FeMnTi$_4$ in No. 123 by DFT (r2SCAN) → field gradient Vzz (Mn) 0.50 ×10²¹ V/m², field gradient's asymmetry (Mn) 0.00, quadrupole coupling size (Mn) 3.96 MHz, highest NQR line (Mn) 1.19 MHz, field gradient Vzz (Fe) -0.24 ×10²¹ V/m², field gradient's asymmetry (Fe) 0.00
CoK$_2$O$_2$ in No. 14 by r²SCAN+U → field gradient Vzz (Co) 3.75 ×10²¹ V/m², field gradient's asymmetry (Co) 0.24, quadrupole coupling size (Co) 38.1 MHz, highest NQR line (Co) 8.12 MHz